With DFT-HSE06, we obtain for In incorporated on the Ga sublattice adjacent to Zn incorporated on the Ga sublattice (In_Ga–Zn_Ga) in wurtzite GaN [P63mc] (charge state 0, total spin 1/2, point group approx. Cs) a net spin on all the Ga atoms of -0.04 electrons, a net spin on all the In atoms of 0.00 electrons, a net spin on all the N atoms of 0.99 electrons and a net spin on all the Zn atoms of 0.04 electrons. Calculations on Li incorporated on the Ga sublattice adjacent to Zr incorporated on the Ga sublattice (Li_Ga–Zr_Ga) in monoclinic Ga2O3 (charge +1, spin 1, on the Ga site with 4 O at a mean 1.84 Å and the Ga site with 6 O at a mean 2.00 Å, about C1 symmetry) with DD-PBE0 on HSE06 geometries yield a net spin on all the Ga atoms of -0.04 electrons, a net spin on all the Li atoms of 0.00 electrons, a net spin on all the O atoms of 2.04 electrons and a net spin on all the Zr atoms of 0.00 electrons.